Computed values

Sc3Ga (#221), neutral O in an interstitial position, 32-atom cell by DFT-PBEsol → near-Fermi-level density of states (DOS, window half-width ≈ 0.4 eV) 1.187 states/eV per atom